First-principles data

r2SCAN meta-GGA predicts that CaCu2Al5 (Immm) has a root-mean-square Fermi velocity of 8.29 10⁵ m/s, a plasma frequency along a of 6.18 eV, a plasma frequency along b of 4.75 eV and a plasma frequency along c of 4.59 eV.
r2SCAN meta-GGA gives MnCo7 (Fm-3m) a root-mean-square Fermi velocity of 4.57 10⁵ m/s, a plasma frequency along a of 5.98 eV, a plasma frequency along b of 5.98 eV and a plasma frequency along c of 5.98 eV.
r2SCAN meta-GGA predicts that SmCo2Si2 (I4/mmm) has a root-mean-square Fermi velocity of 4.61 10⁵ m/s, a plasma frequency along a of 3.42 eV, a plasma frequency along b of 3.42 eV and a plasma frequency along c of 5.12 eV.
r2SCAN meta-GGA gives YCu4Si2 (Cmmm) a root-mean-square Fermi velocity of 8.75 10⁵ m/s, a plasma frequency along a of 5.89 eV, a plasma frequency along b of 6.72 eV and a plasma frequency along c of 5.72 eV.
r2SCAN meta-GGA gives intermetallic UV2Al20 (Fd-3m) a root-mean-square Fermi velocity of 2.67 10⁵ m/s, a plasma frequency along a of 2.12 eV, a plasma frequency along b of 2.12 eV and a plasma frequency along c of 2.12 eV.
r2SCAN meta-GGA gives IrAl3 (P63/mmc) a root-mean-square Fermi velocity of 5.52 10⁵ m/s, a plasma frequency along a of 3.36 eV, a plasma frequency along b of 3.36 eV and a plasma frequency along c of 3.60 eV.
r2SCAN meta-GGA predicts that intermetallic ZrFeCo (Imma) has a root-mean-square Fermi velocity of 3.06 10⁵ m/s, a plasma frequency along a of 3.38 eV, a plasma frequency along b of 3.45 eV and a plasma frequency along c of 3.64 eV.
r2SCAN meta-GGA gives intermetallic DyCuPb (P6_3mc) a root-mean-square Fermi velocity of 5.42 10⁵ m/s, a plasma frequency along a of 2.29 eV, a plasma frequency along b of 2.29 eV and a plasma frequency along c of 1.36 eV.
r2SCAN meta-GGA predicts that intermetallic La3Cu4 (Immm) has a root-mean-square Fermi velocity of 3.60 10⁵ m/s, a plasma frequency along a of 3.01 eV, a plasma frequency along b of 2.71 eV and a plasma frequency along c of 3.83 eV.
r2SCAN meta-GGA gives Fe3CoAl4 (P4/mmm) a root-mean-square Fermi velocity of 4.00 10⁵ m/s, a plasma frequency along a of 2.82 eV, a plasma frequency along b of 2.82 eV and a plasma frequency along c of 2.68 eV.
r2SCAN meta-GGA gives nickel iridium germanide (Ni3IrGe4) (Pm) a root-mean-square Fermi velocity of 5.07 10⁵ m/s, a plasma frequency along a of 3.86 eV, a plasma frequency along b of 4.13 eV and a plasma frequency along c of 2.73 eV.
r2SCAN meta-GGA predicts that intermetallic HfFeAl (Cmcm) has a root-mean-square Fermi velocity of 2.52 10⁵ m/s, a plasma frequency along a of 1.95 eV, a plasma frequency along b of 1.76 eV and a plasma frequency along c of 2.30 eV.
r2SCAN meta-GGA gives intermetallic Mn3FeAl4 (P4/mmm) a root-mean-square Fermi velocity of 3.87 10⁵ m/s, a plasma frequency along a of 3.11 eV, a plasma frequency along b of 3.11 eV and a plasma frequency along c of 4.39 eV.
r2SCAN meta-GGA gives MnIr4Ga3 (Pmmm) a root-mean-square Fermi velocity of 5.83 10⁵ m/s, a plasma frequency along a of 4.36 eV, a plasma frequency along b of 2.77 eV and a plasma frequency along c of 3.14 eV.
r2SCAN meta-GGA predicts that Heusler Co2TiAl (Fm-3m) has a root-mean-square Fermi velocity of 5.49 10⁵ m/s, a plasma frequency along a of 3.94 eV, a plasma frequency along b of 3.94 eV and a plasma frequency along c of 3.94 eV.
r2SCAN meta-GGA gives HfIrZn (Cmcm) a root-mean-square Fermi velocity of 7.17 10⁵ m/s, a plasma frequency along a of 6.41 eV, a plasma frequency along b of 3.53 eV and a plasma frequency along c of 4.98 eV.
r2SCAN meta-GGA predicts that Zr2Ta4Al7 (R-3m) has a root-mean-square Fermi velocity of 3.23 10⁵ m/s, a plasma frequency along a of 3.21 eV, a plasma frequency along b of 3.21 eV and a plasma frequency along c of 2.83 eV.
r2SCAN meta-GGA predicts that intermetallic ThFeAl4 (Pmma) has a root-mean-square Fermi velocity of 3.10 10⁵ m/s, a plasma frequency along a of 1.83 eV, a plasma frequency along b of 1.44 eV and a plasma frequency along c of 2.06 eV.
r2SCAN meta-GGA predicts that BaAg3Al2 (Cmcm) has a root-mean-square Fermi velocity of 4.71 10⁵ m/s, a plasma frequency along a of 2.95 eV, a plasma frequency along b of 3.19 eV and a plasma frequency along c of 3.97 eV.
r2SCAN meta-GGA predicts that rhodium gallium silicide (Rh5Ga2Si) (Pbam) has a root-mean-square Fermi velocity of 3.16 10⁵ m/s, a plasma frequency along a of 2.49 eV, a plasma frequency along b of 2.21 eV and a plasma frequency along c of 3.51 eV.
r2SCAN meta-GGA gives intermetallic Ti2Rh (I4/mmm) a root-mean-square Fermi velocity of 4.79 10⁵ m/s, a plasma frequency along a of 4.29 eV, a plasma frequency along b of 4.29 eV and a plasma frequency along c of 3.25 eV.
r2SCAN meta-GGA gives iron cobalt silicide (FeCoSi) (P-3m1) a root-mean-square Fermi velocity of 6.64 10⁵ m/s, a plasma frequency along a of 5.13 eV, a plasma frequency along b of 5.13 eV and a plasma frequency along c of 3.75 eV.